| Formula | Method | Remark | Result |
|---|---|---|---|
| reaction CClI₂(g) + e⁻ → CClI⁺(g) + I(g) + 2e⁻ | B2GP-PLYP-D3(BJ)//ωB97X-D3(BJ) | not checked against measurements | thermodynamic threshold energy at 0 K 10.31 eV |
| reaction Rh(CH3NC(CH2)NCH3)* → Rh* + CH3NC(CH2)NCH3* on Si-terminated MnP-type RhSi(011) (axes b < a < c) | r2SCAN+rVV10//rev-vdW-DF2 | the same calculation in rev-vdW-DF2 missed its lab check; no saddle was found on the path | forward barrier on the proposed reaction coordinate, measured from the adsorbed reactant 1.25 eV |